PBEsol gives a neutral nitrogen interstitial in hexagonal BCaPt3 (P-6m2, #187) (30-atom cell) a mean density of states in a window of roughly ±0.4 eV centred on EF of 0.304 states/eV per atom.

HSE06 gives orthorhombic Ge11NSi4Sn8 (Amm2, #38) a mean density of states in a window of roughly ±0.4 eV centred on EF of 0.145 states/eV per atom.

r²SCAN+rVV10 gives a neutral tantalum-on-tungsten antisite defect (site 2 of 2) in trigonal S8SnTaW2 (P3m1, #156) (36-atom cell) a mean density of states in a window of roughly ±0.4 eV centred on EF of 0.280 states/eV per atom.

HISS predicts that a boron dopant on a carbon site (next to 3 Hf and 3 Ta) in rhombohedral C5HfTa2V2 (R3m, #160) (1 in 20) has a mean density of states in a window of roughly ±0.4 eV centred on EF of 0.207 states/eV per atom.

HSE06 predicts that Rb substituting for Ba (10-fold site) in Ba2RhPdGa (P4/nmm) (12.5% Rb) has a mean density of states in a window of roughly ±0.4 eV centred on EF of 0.379 states/eV per atom.

rSCAN gives a neutral germanium vacancy defect (site 2 of 2) in trigonal CGe2Si3 (P3m1, #156) (24-atom cell) a mean density of states in a window of roughly ±0.4 eV centred on EF of 0.237 states/eV per atom.

vdW-DF2 gives a tin dopant on an aluminum site in hexagonal AlSb3Zr5 (P6_3/mcm, #193) (1 in 4) a mean density of states in a window of roughly ±0.4 eV centred on EF of 0.493 states/eV per atom.

MS-B86bl predicts that triclinic ordered Sn1.5Si2.5GeC3 (P1, #1) has a mean density of states in a window of roughly ±0.4 eV centred on EF of 0.144 states/eV per atom.

LDA predicts that Pb substituting for Co in FeCo2Ga (Fm-3m) (1 in 16) has a mean density of states in a window of roughly ±0.4 eV centred on EF of 0.874 states/eV per atom, a spin polarisation near the Fermi level of -49.92 %, a net spin magnetization integrated over the cell of 39.47 μ_B and a maximum local spin moment of 2.707 μ_B.

LDA predicts that indium at a substitutional site (site 1 of 4) in trigonal Al (aluminum) (P31m, #157) (1 in 54) (remark: doubtful) has a mean density of states in a window of roughly ±0.4 eV centred on EF of 0.452 states/eV per atom.

SOGGA predicts that a neutral vanadium vacancy defect (site 4 of 7) in orthorhombic CoV15 (Cmmm, #65) (32-atom cell) has a mean density of states in a window of roughly ±0.4 eV centred on EF of 1.444 states/eV per atom.

PBEsol gives La3Al4 (Immm) a mean density of states in a window of roughly ±0.4 eV centred on EF of 1.074 states/eV per atom, a Voigt–Reuss–Hill shear modulus of 14.60 GPa, an E_VRH of 39.68 GPa, a highest phonon frequency at q = 0 for the cell used in the calculation of 363.5 cm⁻¹, a Poisson's ratio (Hill) of 0.359 and a longitudinal acoustic velocity (polycrystalline average) of 3.773 km s⁻¹.